With DFT-r2SCAN, we obtain for KRbRuO2Cl4 (I-4m2) a theoretical smallest valence-to-conduction band gap at the same k-point of 1.778 eV. Calculations on Ga6Se5S (P3m1, trigonal) (at 3 GPa) with HISS yield a theoretical smallest valence-to-conduction band gap at the same k-point of 2.301 eV. With GW (G0W0 from PBE), we obtain for cubic sodium sulfide a theoretical smallest valence-to-conduction band gap at the same k-point of 4.306 eV. With r²SCAN+rVV10, we obtain for BiAsSe3 (R3m, rhombohedral) (at 3 GPa) a theoretical smallest valence-to-conduction band gap at the same k-point of 0.369 eV. With DFT-r2SCAN, we obtain for Zn2CdS2Se (I-4m2, tetragonal) (at 1 GPa) a theoretical smallest valence-to-conduction band gap at the same k-point of 1.865 eV. With DFT-HSE06, we obtain for IrNaCs2O6 (Fm-3m, cubic) a theoretical smallest valence-to-conduction band gap at the same k-point of 1.486 eV. With DFT-HSE06, we obtain for Zn2HgPbS4 (R3m, rhombohedral) (on the lattice of CdHgZn2S4) a theoretical smallest valence-to-conduction band gap at the same k-point of 2.128 eV. With DFT-HSE06, we obtain for Al3Ga2P5 (R3m, rhombohedral) (at 1 GPa) a theoretical smallest valence-to-conduction band gap at the same k-point of 2.948 eV.